## gallium phosphide (F-43m, #216), (111) facet, 18.9 Å slab, with a stepped cut in a cell of 7.71 × 7.71 Å at 60°, on one of the slab's two faces, for the Ga atom 2.48 Å below the outermost atom
r²SCAN results
remark: may depend on the slab's thickness
partial charge from Bader analysis: 0.87 e
nearest Ga–P separation: 2.369 angstrom

## barium titanate (P4mm, #99), (001) facet, tetragonal perovskite structure, 16.5 Å slab, with a stepped cut in a cell of 7.94 × 7.94 Å, on one of the slab's two faces, for the Ti atom 1.78 Å below the outermost atom
r²SCAN results
remark: in r2SCAN the structure is unstable, or nearly so, even before it's strained; may depend on the slab's thickness
partial charge from Bader analysis: 2.26 e
nearest Ti–O separation: 1.771 angstrom

## molybdenum phosphide (P-6m2, #187), (10-10) facet, WC-type structure, 16.8 Å slab, cut between atomic planes 1.87 Å apart, with P outermost on one side and Mo on the other, reconstructed in a cell of 6.36 × 6.47 Å, on the side cut with Mo outermost, for the P atom 0.90 Å below the outermost atom
r²SCAN results
remark: r2SCAN probably overstates the clean faces' magnetism
partial charge from Bader analysis: -0.82 e
nearest P–Mo separation: 2.407 angstrom

## platinum silicide (Pnma, #62), (001) facet, MnP-type structure, axes b < a < c, 17.9 Å slab, cut between atomic planes 0.98 Å apart, with Si outermost on both sides, reconstructed in a cell of 5.61 × 7.22 Å, on one of the slab's two faces, for the Pt atom 1.43 Å below the outermost atom
r²SCAN results
remark: in r2SCAN the structure is unstable, or nearly so, even before it's strained
partial charge from Bader analysis: -1.01 e
nearest Pt–Si separation: 2.398 angstrom

## silica (P3_121, #152), (01-11) facet, α-quartz structure, 16.7 Å slab, with a stepped cut in a cell of 7.31 × 9.83 Å at 110°, on one of the slab's two faces, for the O atom 0.85 Å below the outermost atom
r²SCAN results
remark: the slab may have begun to change phase, so it may depend on the thickness; the clean faces are a reconstruction, which may need heat to form; may depend on the slab's thickness; the indices depend on the axes' setting, which may be turned 180° about c from the usual one
partial charge from Bader analysis: -1.62 e
nearest O–Si separation: 1.616 angstrom

## gallium arsenide (F-43m, #216), (111) facet, 19.6 Å slab, with a stepped cut in a cell of 8.02 × 8.02 Å at 60°, on one of the slab's two faces, for the As atom 0.97 Å below the outermost atom
r²SCAN results
remark: may depend on the slab's thickness
partial charge from Bader analysis: -0.61 e
nearest As–Ga separation: 2.439 angstrom

## strontium oxide (Fm-3m, #225), (111) facet, 17.9 Å slab, with a stepped cut in a cell of 7.30 × 7.30 Å at 60°, on one of the slab's two faces, for the Sr atom 1.21 Å below the outermost atom
r²SCAN results
remark: may depend on the slab's thickness
partial charge from Bader analysis: 1.49 e
nearest Sr–O separation: 2.296 angstrom

## indium phosphide (F-43m, #216), (100) facet, 20.7 Å slab, with a stepped cut in a cell of 5.91 × 5.91 Å, for the outermost In atom
r²SCAN results
remark: the clean faces are a reconstruction, which may need heat to form; may depend on the slab's thickness
partial charge from Bader analysis: 0.71 e
nearest In–P separation: 2.385 angstrom

## germanium (Fd-3m, #227), (100) facet, 19.9 Å slab, cut between atomic planes 1.42 Å apart, reconstructed in a cell of 8.03 × 8.03 Å, for the Ge atom 0.83 Å below the outermost atom
r²SCAN results
partial charge from Bader analysis: 0.03 e
nearest-neighbor Ge-Ge distance: 2.445 angstrom